First-principles data

We ran PBEsol+DMFT at 600 K, paramagnetic on β-MnB4O7 (double counting: following, bands: pbesol, kelvin: 600) and found that its DMFT band gap in the paramagnetic phase is 6.6 eV, its DMFT long-time local moment along one axis in the paramagnetic state, maximum over sites is 4.87 Bohr magnetons and its maximum instantaneous local moment along a single axis (DMFT) is 4.88 Bohr magnetons.
We ran PBEsol+DMFT at 600 K, paramagnetic on Ca7Ru2O12 (R32, no. 155) (double counting: following, bands: pbesol, kelvin: 600) and found that its DMFT band gap in the paramagnetic phase is 1.2 eV, its DMFT long-time local moment along one axis in the paramagnetic state, maximum over sites is 2.33 Bohr magnetons and its maximum instantaneous local moment along a single axis (DMFT) is 2.65 Bohr magnetons.
We ran r²SCAN+DMFT at 600 K, paramagnetic on Al2MoBO6 (Pnma) (double counting: following, bands: r2scan, kelvin: 600) and found that its DMFT band gap in the paramagnetic phase is 2.6 eV, its DMFT long-time local moment along one axis in the paramagnetic state, maximum over sites is 2.80 Bohr magnetons and its maximum instantaneous local moment along a single axis (DMFT) is 2.99 Bohr magnetons.
When Mg3VO4 (Pm-3m, no. 221) (double counting: following, bands: r2scan, kelvin: 600) is calculated with r²SCAN+DMFT at 600 K, paramagnetic, the DMFT band gap in the paramagnetic phase is 3.5 eV, the DMFT long-time local moment along one axis in the paramagnetic state, maximum over sites is 2.91 Bohr magnetons and the maximum instantaneous local moment along a single axis (DMFT) is 2.99 Bohr magnetons.
We ran r²SCAN+DMFT at 600 K, paramagnetic on CaMn2F6 (Ccce) (double counting: following, bands: r2scan, kelvin: 600) and found that its DMFT band gap in the paramagnetic phase is 6.7 eV, its DMFT long-time local moment along one axis in the paramagnetic state, maximum over sites is 4.93 Bohr magnetons and its maximum instantaneous local moment along a single axis (DMFT) is 4.94 Bohr magnetons.
When BaVS3 (Cmcm, no. 63) (double counting: following, bands: r2scan, kelvin: 600) is calculated with r²SCAN+DMFT at 600 K, paramagnetic, the DMFT band gap in the paramagnetic phase is 0.0 eV, the DMFT long-time local moment along one axis in the paramagnetic state, maximum over sites is 0.90 Bohr magnetons and the maximum instantaneous local moment along a single axis (DMFT) is 1.83 Bohr magnetons.